* aqueous [Zn(C3H4N2)2(H2O)4]²⁺, octahedral, singlet, ligand bound by 2 ring N, protonated at ring N ×2; ligand, in any protonation state: imidazole: ωB97M-V/SMD//B3LYP-D4 with no outer waters net atomic charge of zinc from intrinsic atomic orbitals 1.55 e, mean intrinsic atomic orbital charge per imidazole ligand 0.11 e, average H2O ligand charge (IAO) 0.06 e, charge of the most positive hydrogen atom in the intrinsic atomic orbital basis 0.430 e
* Al(N(CH3)2)2I adsorbed on Al-terminated θ-CuAl2(001): r2SCAN+rVV10//rev-vdW-DF2 (remark: the same calculation in rev-vdW-DF2 missed its lab check on binding energies) Gibbs free energy change on adsorption (harmonic) at 200 °C and 10 Pa -1.45 eV, Gibbs free energy change on adsorption (harmonic) at 300 °C and 10 Pa -1.12 eV, Gibbs free energy change on adsorption (harmonic) at 400 °C and 10 Pa -0.80 eV
* rupture of the silicon–oxygen bond of the low-k organosilicate model compound Si(CH3)(OH)2-OSiH3 by the H2F3⁻ anion in an aqueous medium, 3 additional explicit H₂O, etchant at 1 mol L⁻¹, associative reaction path: LC-ωPBE-D3(BJ)/SMD//B3LYP-D4 (remark: this method missed its lab check; the change with temperature is unreliable) log10 of the reaction rate per bond in 1/s from the Eyring equation at 80 °C with 1 M etchant 2.3
* TiSi (Pnma), (110) surface, outer planes as cut: Ti/Ti/Si/Si at depths of 0.0/0.5/0.9/1.2 Å, axes: 6.5 × 3.6 × 5.0 Å: r2SCAN+rVV10//rev-vdW-DF2 (remark: not checked against measurements) workfunction 3.53 eV
* reaction ZrCl(NH2)3(g) → ZrCl(NH2)2(g) + NH2(g): ωB97M-V//ωB97X-D3(BJ) (remark: not checked against measurements) energy required to break the bond at T = 0 K 4.26 eV
* amorphous Si3N4 with 4.3 NH2 and 4.3 NH per nm², reaction [CH3O3S]* + Ru(EtCp)2 → EtCp* + [CH3O3S]Ru(EtCp) (Ru(EtCp)2 = bis(ethylcyclopentadienyl)ruthenium) at a full inhibitor layer of methanesulfonic acid (bound by MeSO3H + NH2* → CH3SO3* + NH3; 3.4 per nm²), 1.16 nm² cell, gas at 10 Pa: transition-state theory on ωB97M-V//r2SCAN+rVV10 (remark: not checked against measurements; from a constrained structure, not a true saddle; its edge-sharing tetrahedra may be unusually reactive; one patch of a glass that a learned potential made; the final products' energy is unknown; the slab has a lower form; with estimated vibrations) log10 of the site-normalised net rate (s⁻¹) at 150 °C, parallel reactions not considered -61.7, log10 of the site-normalised net rate (s⁻¹) at 250 °C, parallel reactions not considered -50.2, log10 of the site-normalised net rate (s⁻¹) at 350 °C, parallel reactions not considered -42.3
* OH-terminated amorphous Al2O3 (7.2 OH nm⁻²), reaction O-[C4H12NSi]* + Mo(NMe2)4 → O-Mo(NMe2)3* + [C4H12NSi]NMe2 (Mo(NMe2)4 = tetrakis(dimethylamido)molybdenum) at a full inhibitor layer of bis(dimethylamino)dimethylsilane (bound by SiMe2(NMe2)2 + H* → SiC4H12N* + C2H7N; 1.8 per nm²), less one molecule per cell,, 1.11 nm² supercell: rev-vdW-DF2//r2SCAN+rVV10 (remark: not checked against measurements; one patch of a glass that a learned potential made; the slab has a lower form) adsorbed-product state energy with respect to the isolated reactants 0.95 eV, reaction energy from the separated reactants to the separated products 0.61 eV
* scission of SiH3I* into SiH3* and I* on the (011) face of IrSi terminated by Si (axes b < a < c): RPBE//rev-vdW-DF2 (remark: not checked against measurements) reaction energy with each species adsorbed separately -1.57 eV